Simulation summary

We ran RPBE//rev-vdW-DF2 on SiHCl3/CH2CHCH2-covered δ-Ni2Si(100) (b < a < c, Ni-terminated, 2.9 CH2CHCH2/nm²) (1.05 nm² cell) (remark: the same calculation in rev-vdW-DF2 missed its lab check on clean surfaces; the layer rearranges into a higher form than its reference, and a lower one may exist; a pose with a barely broken bond is lower; an adsorbed state may be short-lived) and found that its adsorption energy (negative if bound) is 0.83 eV.
We ran r²SCAN+rVV10//rev-vdW-DF2 on HF(ads) → F(ads) + H(ads) on Mo3Si(110) (Si termination) with 8.9 F nm⁻² preadsorbed (1.35 nm² cell) (remark: the same calculation in rev-vdW-DF2 missed its lab check on clean surfaces' barriers; the surface itself rearranges; it binds differently on the clean surface) and found that its energy of the transition state less that on the clean surface, both relative to the gas is -0.23 eV.
When HCN adsorbed on Al-terminated NiAl(100) is calculated with r²SCAN+rVV10//rev-vdW-DF2 (remark: the same calculation in rev-vdW-DF2 missed its lab check), the adsorption energy (negative if bound) is -2.57 eV and the formation energy (against CH4(g), NH3(g) and H2(g)) is 1.02 eV.
When P_Si–H_i in alpha-quartz SiO2 (net spin 0 μB at charge +2 and 1 μB at charge +1) is calculated with HSE06 hybrid DFT (remark: it has rearranged away from the named sites; one charge is never the lowest (negative U); the pair isn't bound at some charges; one vibration describes it poorly; from an extrapolated curve; such values missed their lab check), the Huang Rhys factor (charge +1, from the geometry of charge +2) is 110.
We ran LAK with a full core hole on r²SCAN geometries on an O atom (neighbours Ga at 1.87 Å (which has 4 O), Zn at 1.99 Å (4 O), Zn at 2.05 Å (5 O), Zn at 2.06 Å (4 O)) in amorphous Ga-Zn oxide (Ga:Zn = 1:5) (defect-free, quenched sample 5, 1 eV broadening, energy scale calibrated to ZnO's measured peak) (remark: not checked against measurements; a learned potential made the glass) and found that its peak cross-section of the O K-edge absorption (1st of 3 peaks) is 1.12 Mb, its peak cross-section of the O K-edge absorption (2nd of 3 peaks) is 0.96 Mb and its peak cross-section of the O K-edge absorption (3rd of 3 peaks) is 0.48 Mb.
We ran HSE06 hybrid DFT on the point defect Nb_Al in Al7BN8 in Cm (an ordered alloy, on the 4b site with 4 N neighbours at a mean 1.90 Å) (remark: less sure for a partly filled d or f shell; the host's gap may be too narrow) and found that its transition level above valence band (+2/+1) is 2.82 eV, its transition level below conduction band (+2/+1) is 2.23 eV, its transition level above valence band (+1/0) is 3.44 eV, its transition level below conduction band (+1/0) is 1.61 eV, its transition level above valence band (0/-1) is 4.13 eV and its transition level below conduction band (0/-1) is 0.91 eV.
We ran DFT (PBEsol) on the Fe_n cluster (n = 5) adsorbed on a 1T-phase HfS2 monolayer (lowest form found, unreacted with the surface) (remark: the same calculation in r2SCAN+rVV10 missed its lab check; a cluster reacted with the surface in this method; the flat form isn't level) and found that its binding energy per atom against isolated adatoms (positive if bound) is -0.39 eV, its energy to detach one atom as an isolated adatom is -0.92 eV, its energy per atom relative to the bulk metal is 1.37 eV and its binding energy per atom against free atoms (positive if bound) is 4.28 eV.
We ran HSE06 hybrid DFT on the point defect Rh_i in 4H-SiC (4H polytype, charge +2, spin 1/2, about Cs symmetry, nucleus: C with 4 Si at 1.91 to 2.01 Å and 1 Rh at 2.20 Å, 2.2 Å from the atom with the most spin, mean of 2 alike) and found that its principal ¹³C hyperfine value (smallest in size) is 7.06 MHz, its principal ¹³C hyperfine value (middle in size) is 7.15 MHz, its principal ¹³C hyperfine value (largest in size) is 13.3 MHz and its core-polarization part of the isotropic ¹³C hyperfine coupling is -0.83 MHz.
When Ti_Ga–Zn_Ga in β-Ga2O3 in C2/m (charge +1, spin 1/2, on the Ga site with 4 O at a mean 1.84 Å and the Ga site with 6 O at a mean 2.00 Å, about C1 symmetry, nucleus: O with 3 Ga at 1.87 to 2.01 Å, 2.43 Å from the atom with the most spin) is calculated with HSE06 hybrid DFT, the principal ¹⁷O hyperfine value (smallest in size) is -10.6 MHz, the principal ¹⁷O hyperfine value (middle in size) is -10.7 MHz, the principal ¹⁷O hyperfine value (largest in size) is -121 MHz and the core-polarization part of the isotropic ¹⁷O hyperfine coupling is 31.5 MHz.
When the band of the umbrella of CH3 bonded to Si (one mode per cell) at the reacting site before the step Cl* + SiMe3* → SiMe3Cl (earlier: SiMe3Cl dissociates at its bond to Cl) on uncovered (110) face of molybdenum (1.1 nm² cell) is calculated with rev-vdW-DF2 (remark: such values missed their lab check in r2SCAN+rVV10), the harmonic wavenumber is 1209 cm-1.
We ran HSE06 ΔSCF on r²SCAN+rVV10 geometries on a C atom (in C6H18N3Zr; bonded to 3 H and N; one of 6 alike) of reacted Zr(NMe2)4 (split into C6H18FN3Zr (with F from the slab, with no bond to the surface) and C2H6N (on Si)) on β-Si3N4(0001) with 6.0 F and 6.0 NH per nm² (coverage 0.67 per nm²) (remark: its lab check passed, but had no case like this; other products may be lower) and found that its core-level C 1s binding energy (from the vacuum level of the adsorbate-free surface, calibrated to one measured line) is 290.99 eV.
We ran HSE06 ΔSCF on r²SCAN+rVV10 geometries on a Hf atom (in Cl3Hf; bonded to 3 Cl, and to 3 O of the surface) of reacted HfCl4 (split into Cl3Hf (on In and O) and Cl (on In)) on clean In2O3(111) (bixbyite, space group Ia-3) (coverage 0.56 per nm²) (remark: its lab check passed, but had no case like this; its calibration, in a metal, may not carry over; other products may be lower; less sure for a transition metal in a compound) and found that its core-level Hf 4f7/2 binding energy (from the vacuum level of the adsorbate-free surface, calibrated to one measured line) is 22.14 eV.